We ran PBEsol on Ga2NAs in P3m1 (+1.2% biaxial strain in the (0001) plane) and found that its strain energy is 2.739 meV per atom and its mean in-plane stress (negative in compression) is 2.199 GPa.

When a sheet of PbO (+6% uniaxial strain in its plane, at right angles to a shortest lattice vector, other dimensions held) is calculated with PBE, the strain energy is 10.73 meV per atom and the uniaxial stress (tension positive) is 1.321 N/m.

When Ba2YNbO6 in Fm-3m (+2% biaxial strain in the (111) plane) is calculated with rev-vdW-DF2, the strain energy is 9.834 meV per atom and the mean in-plane stress (negative in compression) is 5.016 GPa.

When GeBiSb3Te7 in P3m1 (+1% biaxial strain in the (0001) plane) is calculated with rev-vdW-DF2, the strain energy is 1.317 meV per atom and the mean in-plane stress (negative in compression) is 0.674 GPa.

We ran MACE-MPA-0 (machine-learned potential) on Sn$_{2}$CdPb$_{3}$S$_{6}$ in Cmmm (-0.75% (100) biaxial strain) and found that its strain energy is 1.095 meV per atom and its mean in-plane stress (negative in compression) is -0.944 GPa.

When SnSi$_{5}$C$_{3}$Ge$_{3}$ in P3m1 (+1% [0001] uniaxial strain, lateral dimensions fixed) is calculated with PET-MAD-S 1.6 (machine-learned potential), the strain energy is 1.279 meV per atom and the stress along the uniaxial loading direction (positive for tension) is 2.545 GPa.

When CaF2-type NiSi$_{2}$ (+1.5% equibiaxial strain in (001), other strain components zero) is calculated with MACE-MPA-0 (machine-learned potential), the strain energy is 6.186 meV per atom and the mean in-plane stress (negative in compression) is 4.671 GPa.

When InAs (strained +2.25% in shear between [001] and [110]) is calculated with PBE+D3(BJ), the strain energy is 1.468 meV per atom and the tangential stress is 0.750 GPa.

When Sn$_{4}$CuAu$_{3}$ in P2/m (-2.4% (010) biaxial strain) is calculated with PET-MAD-S 1.6 (machine-learned potential), the strain energy is 9.446 meV per atom and the mean in-plane stress (negative in compression) is -3.007 GPa.

We ran r²SCAN on In6GaP5As2 in I4mm (+2.4% biaxial strain in the (001) plane, other dimensions held) and found that its strain energy is 13.32 meV per atom and its mean in-plane stress (negative in compression) is 3.938 GPa.

We ran MACE-MPA-0 (machine-learned potential) on Mn2Fe2N in Pmma (+1.5% uniaxial strain along [010]) and found that its strain energy is 1.631 meV per atom and its stress along the uniaxial loading direction (positive for tension) is 3.318 GPa.

We ran PET-OMAD-S (machine-learned potential) on Zr2TaNbSi4 in P2/m (-1% biaxial strain in the (100) plane) and found that its strain energy is 1.056 meV per atom and its mean in-plane stress (negative in compression) is -1.002 GPa.

When ordered GaP$_{0.125}$As$_{0.875}$ in Cm (strained +3.6% in shear between [001] and [010]) is calculated with MACE-MPA-0 (machine-learned potential), the strain energy is 3.698 meV per atom and the tangential stress is 1.409 GPa.

We ran GFN1-xTB (tight binding) on Al$_{2}$Ga$_{4}$P$_{5}$Sb in Cm (+1.6% (010) biaxial strain) and found that its strain energy is 4.814 meV per atom and its mean in-plane stress (negative in compression) is 2.059 GPa.

When ordered In$_{0.25}$Sc$_{0.5}$Ga$_{0.25}$N in I-4m2 (strained +4.5% in shear between [100] and [001]) is calculated with PET-OMat-S (machine-learned potential), the strain energy is 8.954 meV per atom and the tangential stress is 5.991 GPa.

When Al$_{3}$Mo in I4/mmm (+1.6% [110] uniaxial strain) is calculated with SevenNet-l3i5 (machine-learned potential), the strain energy is 1.245 meV per atom and the stress along the uniaxial loading direction (positive for tension) is 1.588 GPa.

When TiBa$_{2}$OF$_{6}$ in Cc (+1.5% [010] uniaxial strain) is calculated with PET-OMat-S (machine-learned potential), the strain energy is 0.623 meV per atom and the stress along the uniaxial loading direction (positive for tension) is 0.809 GPa.

When ordered Si$_{0.5}$Ge$_{2.5}$N$_{4}$ in R-3m (strained +6.75% in shear between [11-20] and [1-100]) is calculated with MACE-MPA-0 (machine-learned potential), the strain energy is 24.78 meV per atom and the tangential stress is 11.93 GPa.

We ran PET-OMat-S+D3(BJ) (machine-learned potential) on alpha-Ge$_{3}$N$_{4}$ (-1% [0001] uniaxial strain) and found that its strain energy is 1.072 meV per atom and its stress along the uniaxial loading direction (positive for tension) is -2.709 GPa.

We ran GFN1-xTB (tight binding) on Ni$_{2}$PtCoSi$_{4}$ in P2$_{1}$/m (+1.6% (001) biaxial strain) (remark: doubtful: it relaxed to a cell whose proportions differ from the given one's by over 8%) and found that its strain energy is 3.629 meV per atom and its mean in-plane stress (negative in compression) is 2.534 GPa.

We ran PET-MAD-S 1.6 (machine-learned potential) on Li$_{5}$Sb in R32 (+0.8% (0001) biaxial strain) and found that its strain energy is 0.336 meV per atom and its mean in-plane stress (negative in compression) is 0.368 GPa.

We ran PW91 on Si4C3Ge in P63mc (-4.5% uniaxial strain along [0001]) and found that its strain energy is 33.26 meV per atom and its stress along the uniaxial loading direction (positive for tension) is -18.72 GPa.

When PdRb$_{2}$Te$_{2}$ in Immm (-1.5% (001) biaxial strain) is calculated with PBE, the strain energy is 2.898 meV per atom and the mean in-plane stress (negative in compression) is -0.853 GPa.

We ran PET-MAD-S 1.6 (machine-learned potential) on Nb$_{2}$TaSrC$_{6}$ in Cm (-3.6% (010) biaxial strain) and found that its strain energy is 27.19 meV per atom and its mean in-plane stress (negative in compression) is -10.04 GPa.